Simulation summary

- NiBiCaSbO<sub>6</sub> in Pc: HSE06 hybrid DFT computed E<sub>g</sub>^dir 4.21 eV, mass density 7.19 g/cm³, ΔE vs. competing phases 43 meV per atom